First-principles data

manganese gallium germanide (Mn2GaGe) in I4mm, (1 0 0) surface, 4.1 Å film; MACE-MPA-0 (machine-learned potential); surface energy per unit area: 1.47 J m-2
CaPtAuAl2 intermetallic in P4/nmm, (1 0 0) surface, 6.4 Å film; r2SCAN+SOC; E_vac − E_F: 3.97 eV
manganese nickel sulfide (MnNiS4) in C2/m; r2SCAN+rVV10; magnetic moment per atom: 0.47 Bohr magnetons per atom
ZrRh5Al4 intermetallic, (101) surface slab, about 9 Å thick (on the ordered crystal's own axes); HSEsol; density of electronic states g(E) within roughly 0.2 eV on either side of the Fermi level: 0.300 states/eV per atom
Ru2Co3NiAl6 intermetallic in Pmmm, gallium dopant on an aluminum site (Ga_{Al}) (next to 6 Al, 4 Co, 2 Ni and 2 Ru), 1 in 12; HSEsol; density of electronic states g(E) within roughly 0.4 eV on either side of the Fermi level: 0.265 states/eV per atom; spin polarization near E_F: -11.67 %; total spin moment per cell: 4.324 Bohr magnetons; maximum site-projected spin moment: 1.223 Bohr magnetons
Ti2NAs in R3m, neutral Ti vacancy (site 1 of 2), 28-atom cell; r²SCAN; density of electronic states g(E) within roughly 0.4 eV on either side of the Fermi level: 0.430 states/eV per atom
manganese vanadium sulfide (MnV2S6) in C2/m; rVV10; average interlayer spacing: 5.933 angstrom
magnesium lanthanum platinum germanide (MgLaPtGe2) in I-4m2, gold dopant on a platinum site (Au_{Pt}), 1 in 5; r2SCAN+rVV10; density of electronic states g(E) within roughly 0.4 eV on either side of the Fermi level: 0.224 states/eV per atom